First-principles data

hydroxylated monoclinic HfO2(-111), with 2.3 terminal OH and 2.3 bridging OH per nm², tetrakis(dimethylamido)hafnium adsorbed on a full inhibitor layer of (dimethylamino)trimethylsilane (bound by SiMe3(NMe2) + H* → SiC3H9* + C2H7N; 3.1 per nm²), 1.31 nm² cell by ωB97M-V//r2SCAN+rVV10 (remark: not checked against measurements) -> molecular ΔE_ads (negative for binding) -0.76 eV
bare TiN(100) surface, reaction Mo(CO)6 → Mo(CO)5* + CO* at a full inhibitor layer of benzenethiol (bound by PhSH → C6H5S* + ½ H2; 2.8 per nm²), 1.78 nm² cell by r2SCAN+rVV10 (remark: not checked against measurements; from a constrained structure, not a true saddle; its electronic state is in doubt; the inhibitors move aside, over an unknown barrier) -> activation barrier relative to the adsorbed state 1.39 eV
amorphous SiO2 with 4.1 OH per nm², bis(ethylcyclopentadienyl)ruthenium adsorbed on a full inhibitor layer of (dimethylamino)dimethyl(octyl)silane (bound by SiMe2(nOct)(NMe2) + H* → SiC10H23* + C2H7N; 2.8 per nm²), less one molecule per cell,, 1.45 nm² cell by HSE06-D3(BJ)//r2SCAN+rVV10 (remark: not checked against measurements; a better pose may have been missed; one patch of a glass that a learned potential made; the reference layer relaxed to a lower form; the slab has a lower form) -> molecular ΔE_ads (negative for binding) -0.89 eV
clean (110) facet of W, tricarbonyl(cycloheptatriene)molybdenum adsorbed on a full inhibitor layer of butylphosphonic acid (bound by BuPO3H2 → PC4H10O3* + ½ H2; 5.4 per nm²), 1.48 nm² cell, gas at 10 Pa by transition-state theory on r2SCAN+rVV10 (remark: not checked against measurements; with estimated vibrations) -> log10 of the equilibrium fractional coverage by the intact molecule at 250 °C, ignoring reactions -8.5
clean (0001) facet of Ru, (tert-butylimido)tris(dimethylamido)tantalum adsorbed on a full inhibitor layer of butanethiol (bound by BuSH → C4H9S* + ½ H2; 5.7 per nm²), less one molecule per cell,, 1.57 nm² cell by r2SCAN+rVV10 -> shortest intermolecular H···H contact (molecule to inhibitor) 2.19 Å, h(Ta) of the precursor above the uppermost heavy atom of the unperturbed layer 2.4 Å, net Bader charge of the adsorbed molecule 0.01 e